Calculations on an m-HfO2 (-101) slab in vacuum (P21/c, 8 cation layers) (1 added O (peroxo) per side per 35 Å² cell) with HSE06 on r²SCAN+rVV10 geometries (remark: not checked against measurements; the k-mesh can miss a band edge) yield an ionisation energy (mean of both faces) of 8.21 eV, an electron affinity (mean of both faces) of 3.37 eV and a calculated band gap (counting any surface states) of 4.8 eV.